Calculated properties

Mn5Si4O14 (P-1); r²SCAN+U; mean Bader basin volume (Mn) 10.8 Å³; mean Bader basin volume (Si) 2.8 Å³; mean Bader basin volume (O) 15.6 Å³
Sr4Ru3O12 (Pmn21); r2SCAN; mean Bader basin volume (Sr) 15.8 Å³; mean Bader basin volume (Ru) 9.5 Å³; mean Bader basin volume (O) 12.6 Å³
Ba2IrAgC (P4/mmm); r2SCAN; mean Bader basin volume (Ba) 27.2 Å³; mean Bader basin volume (Ir) 30.4 Å³; mean Bader basin volume (Ag) 34.7 Å³; mean Bader basin volume (C) 13.9 Å³
NaLiGe2F6 (C2/c); r2SCAN; mean Bader basin volume (Na) 8.9 Å³; mean Bader basin volume (Li) 3.1 Å³; mean Bader basin volume (Ge) 20.9 Å³; mean Bader basin volume (F) 17.2 Å³
CuFe2(AsO4)2(OH)2 (P-1); r²SCAN+U; mean Bader basin volume (Cu) 9.5 Å³; mean Bader basin volume (Fe) 7.7 Å³; mean Bader basin volume (H) 1.7 Å³; mean Bader basin volume (As) 7.7 Å³; mean Bader basin volume (O) 14.3 Å³
Ag2HfS3 (C2/m); r2SCAN; mean Bader basin volume (Ag) 18.7 Å³; mean Bader basin volume (Hf) 12.3 Å³; mean Bader basin volume (S) 23.3 Å³
LiNiN (Pmc21); r2SCAN; mean Bader basin volume (Li) 3.3 Å³; mean Bader basin volume (Ni) 18.3 Å³; mean Bader basin volume (N) 16.7 Å³
Bi3AuO6 (Cmc2_1); r2SCAN; mean Bader basin volume (Bi) 19.9 Å³; mean Bader basin volume (Au) 20.5 Å³; mean Bader basin volume (O) 13.7 Å³
Hf3Ni2Ru (P4/mmm); r2SCAN; mean Bader basin volume (Hf) 13.8 Å³; mean Bader basin volume (Ni) 17.5 Å³; mean Bader basin volume (Ru) 20.7 Å³
MnAu7 (Fm-3m); r2SCAN; mean Bader basin volume (Mn) 11.6 Å³; mean Bader basin volume (Au) 18.2 Å³
LISe (LiInSe2) (R-3m); r2SCAN; mean Bader basin volume (Li) 4.1 Å³; mean Bader basin volume (In) 16.4 Å³; mean Bader basin volume (Se) 33.2 Å³
SrCaPt2Zn2 (P-3m1); r2SCAN; mean Bader basin volume (Sr) 19.3 Å³; mean Bader basin volume (Ca) 13.2 Å³; mean Bader basin volume (Pt) 31.8 Å³; mean Bader basin volume (Zn) 18.0 Å³
Ag6Zn5 (C2/m); r2SCAN; mean Bader basin volume (Ag) 18.1 Å³; mean Bader basin volume (Zn) 13.9 Å³
ScCo5P3 (Pnma); r2SCAN; mean Bader basin volume (Sc) 9.9 Å³; mean Bader basin volume (Co) 10.3 Å³; mean Bader basin volume (P) 13.9 Å³
Ca3SnCl8 (R-3m); r²SCAN+rVV10; mean Bader basin volume (Ca) 13.3 Å³; mean Bader basin volume (Sn) 22.2 Å³; mean Bader basin volume (Cl) 33.3 Å³
C11H11ClN2O3 (P-1); r²SCAN+rVV10; mean Bader basin volume (C) 8.9 Å³; mean Bader basin volume (H) 6.0 Å³; mean Bader basin volume (O) 13.4 Å³; mean Bader basin volume (N) 14.8 Å³; mean Bader basin volume (Cl) 29.8 Å³
TiV2Mn3 (P4/mmm); r2SCAN; mean Bader basin volume (Ti) 10.6 Å³; mean Bader basin volume (V) 11.4 Å³; mean Bader basin volume (Mn) 15.5 Å³
LaPd3Si (Imma); r2SCAN; mean Bader basin volume (La) 21.8 Å³; mean Bader basin volume (Pd) 20.7 Å³; mean Bader basin volume (Si) 14.0 Å³
tungsten digermanide (WGe2) (Pnma); r2SCAN; mean Bader basin volume (W) 16.1 Å³; mean Bader basin volume (Ge) 15.6 Å³
Tl2UF6 (Immm); r²SCAN+U; mean Bader basin volume (Tl) 29.8 Å³; mean Bader basin volume (U) 16.4 Å³; mean Bader basin volume (F) 15.2 Å³
SrGa3Al4 (P4/mmm); r2SCAN; mean Bader basin volume (Sr) 19.4 Å³; mean Bader basin volume (Ga) 28.6 Å³; mean Bader basin volume (Al) 14.1 Å³
RbLiUCl5 (C2/c); r²SCAN+U; mean Bader basin volume (Rb) 29.8 Å³; mean Bader basin volume (Li) 3.8 Å³; mean Bader basin volume (U) 21.8 Å³; mean Bader basin volume (Cl) 37.9 Å³
CaNi3B2 (P6/mmm); r2SCAN; mean Bader basin volume (Ca) 11.5 Å³; mean Bader basin volume (Ni) 12.0 Å³; mean Bader basin volume (B) 9.0 Å³
C4H8Br2O2Zn (P2_1/c); r²SCAN+rVV10; mean Bader basin volume (Zn) 12.9 Å³; mean Bader basin volume (H) 6.4 Å³; mean Bader basin volume (C) 7.8 Å³; mean Bader basin volume (O) 11.9 Å³; mean Bader basin volume (Br) 40.4 Å³
CoMnCrO4 (P4_122); r²SCAN+U; mean Bader basin volume (Co) 11.2 Å³; mean Bader basin volume (Mn) 7.7 Å³; mean Bader basin volume (Cr) 7.6 Å³; mean Bader basin volume (O) 11.9 Å³
CdC5ONH5Cl2 (C2/c); r²SCAN+rVV10; mean Bader basin volume (N) 13.6 Å³; mean Bader basin volume (H) 5.5 Å³; mean Bader basin volume (Cd) 15.6 Å³; mean Bader basin volume (C) 10.0 Å³; mean Bader basin volume (O) 14.7 Å³; mean Bader basin volume (Cl) 31.2 Å³
Ag3Bi2SnSe6 (C2/m); r2SCAN; mean Bader basin volume (Ag) 19.6 Å³; mean Bader basin volume (Bi) 23.5 Å³; mean Bader basin volume (Sn) 21.3 Å³; mean Bader basin volume (Se) 27.3 Å³
Cs6ZnFeO5 (Cm); r²SCAN+U+rVV10; mean Bader basin volume (Cs) 34.0 Å³; mean Bader basin volume (Zn) 15.5 Å³; mean Bader basin volume (Fe) 17.2 Å³; mean Bader basin volume (O) 17.8 Å³
K4TiO4 (P-1); r2SCAN; mean Bader basin volume (K) 20.3 Å³; mean Bader basin volume (Ti) 8.6 Å³; mean Bader basin volume (O) 19.5 Å³
TbCoGa5 (P4/mmm); r2SCAN; mean Bader basin volume (Tb) 16.1 Å³; mean Bader basin volume (Co) 13.9 Å³; mean Bader basin volume (Ga) 17.7 Å³
Sc4SiS3 (I4/mmm); r2SCAN; mean Bader basin volume (Sc) 10.9 Å³; mean Bader basin volume (Si) 28.4 Å³; mean Bader basin volume (S) 25.1 Å³
Mg2Mn3CrS8 (C2/m); r2SCAN; mean Bader basin volume (Mg) 6.4 Å³; mean Bader basin volume (Mn) 10.1 Å³; mean Bader basin volume (Cr) 9.8 Å³; mean Bader basin volume (S) 26.9 Å³